Computed values

At the unimolecular rate theory on r2SCAN-D4//PBE0-D3(BJ) level, gaseous Al(iPr-amd)(CH3)2 (10 Pa in 100 Pa of N2, iPr-amd: N,N'-diisopropylacetamidinate) (remark: the same calculation in ωB97M-V missed its lab check on main-group rates) shows an upper bound on the total one-step unimolecular decomposition rate constant, as log10(k/s⁻¹), at 400 °C of -1.8.